| formula | case | method | remark | result |
|---|---|---|---|---|
| bare amorphous HfO2 surface | etch step CHF3(g) → CF2 (near the surface, with no covalent bond to it) + F (on 1 Hf) + H (on 1 O) (CHF3 breaking its C-F bond), lateral cell area of 1.19 nm² | ωB97M-V//r2SCAN+rVV10 | not checked against measurements; one patch of a glass that a learned potential made | E_ads before reaction (negative = bound) -0.89 eV; reaction energy relative to the separated reactants -0.77 eV |
| amorphous InGaZnO4 | H atom (of a hydroxyl; nearest O at 0.983 and 1.80 Å; its O has Ga at 1.96 Å (which has 4 O), Zn at 2.03 Å (4 O), In at 2.48 Å (5 O)) at interstitial H (charge -1; as a hydroxyl; nearest metals Zn at 2.3 Å, Ga at 2.4 Å, Zn at 2.6 Å, Ga at 2.7 Å and Zn at 2.7 Å) | HSE06 on r2SCAN geometries | such values missed their lab check, which had only other elements; a learned potential made the glass; the structure isn't a minimum in HSE06; it may ionize in a larger cell; metals trap two of the electrons, and in HSE06 such forms are almost never as stable as charge +1; includes a lasting rearrangement of the glass | quadrupolar coupling C_Q(²H) 0.235 MHz; quadrupolar asymmetry 0.02 |
| clean (110) surface of tungsten | Hf atom (bonded to 4 O, and to W of the surface) of intact adsorbed Hf(OMe)4, adsorption density 0.88 nm⁻² | RPBE ΔSCF on r2SCAN+rVV10 geometries | not checked against measurements; less sure for a transition metal in a compound | core-level Hf 4f7/2 binding-energy shift (relative to Hf bonded to 4 O in gaseous Hf(OMe)4, after adding the adsorbate-free surface's work function) -1.60 eV |
| transition state for H diffusion into Ru(0001) | weakest-bound atom of a 10.5 atoms/nm² H adlayer (6 per supercell), between its preferred adsorption site and its preferred subsurface site in the top 2.15 Å, others still adsorbed | rev-vdW-DF2 | the saddle leads to a state with another adatom moved | Δz of H from the topmost clean-surface atoms (positive outward) -0.73 Å; nearest H–Ru separation 1.81 Å; distance d_H–H to the nearest neighbouring H of the overlayer 2.74 Å; Bader charge of the hydrogen atom -0.17 e |
| gaseous Bi(OtBu) | name: (tert-butoxo)bismuth | ωB97X-D3(BJ) | - | R_Bi–O 2.059 Å |
| Ge–Si bond cleavage in GeH3-SiH3 (a cluster model of SiGe) by HF2⁻ in aqueous solution | adduct-free direct pathway, 1 M etchant, 3 added explicit waters | DLPNO-CCSD(T)/CBS//B3LYP-D4 plus ωB97M-V/SMD solvation | this method missed its lab check | complexation free energy at 25 °C (reactant complex minus separated reactants) 29.2 kJ mol⁻¹; Gibbs energy of activation Δ‡G at 25 °C referenced to the separated reactants (Ge–F bond making, Ge–Si bond breaking, hydrogen transfer) 175.9 kJ mol⁻¹; G(product complex) − G(separated reactants) at 25 °C 27.0 kJ mol⁻¹ |
| magnesium oxide (MgO) | P substituting for O, net spin moment: 0 μB for charge +3, 1 μB for charge +2 | r2SCAN | it has rearranged away from the named sites; a lower electronic state was found; one charge is never the lowest (negative U); the carrier changes its orbital on the way; one vibration describes it poorly; from an extrapolated curve; such barriers missed their lab check, and real ones can be far lower | classical barrier for electron capture at charge state +3 (configuration-coordinate diagram) 0.29 eV |
| alpha-cristobalite SiO2(101) with 4.9 surface hydroxyls per nm² present as single silanols | butanethiol adsorbed, 10 Pa gas pressure, 1.63 nm² cell | transition-state theory on rev-vdW-DF2//r2SCAN+rVV10 | not checked against measurements | log₁₀ of the equilibrium fractional surface coverage of the undissociated molecule at 250 °C, reactions excluded -8.0 |
| reaction Al(C2H5)2(Cp)* → Al(C2H5)(Cp)* + C2H5* on Al-terminated θ-CuAl2(001) | - | harmonic transition-state theory on r2SCAN+rVV10//rev-vdW-DF2 | the same calculation in rev-vdW-DF2 missed its lab check on barriers; a bond is so stretched that an adsorbate may be little more than its pieces | log₁₀(k_−1/s⁻¹), reverse step, per site with θ = 1 for each reacting adsorbate, T = 300 °C 7.9 |
| reaction Sc(Me-amd)Cp2* → Sc(cyclo[CCHCHCHCH])(Me-amd)(Cp)* + H* on Al/Sc-terminated Al3Sc(111) | Me-amd: N,N'-dimethylacetamidinate | optB88-vdW//rev-vdW-DF2 | the same calculation in rev-vdW-DF2 missed its lab check; a lower path, on which other bonds change too, may exist | ETS − EIS, with the adsorbed reactant as initial state 1.06 eV; transition-state level on the energy profile, with the gas-phase reactant as zero -0.26 eV |
| isolated neutral Ga–Zr diatomic system | lowest electronic state found, unrestricted calculation | scalar-relativistic r2SCAN | - | ⟨S²⟩ at 2.2 Å 8.75; ⟨S²⟩ at 2.4 Å 8.76 |
| Cd (single atom) / free-standing pristine 1L 1H-MoTe2 | at the first-order saddle point of the penetration path | r2SCAN+rVV10 | - | magnitude of z relative to the sheet midplane 4.84 Å; Cd Bader charge 0.04 e; atomic moment of cadmium by Hirshfeld analysis 0.00 μB; net spin moment 2 μB; minimum Cd–Te separation 3.68 Å; E_def of the sheet 2.98 eV |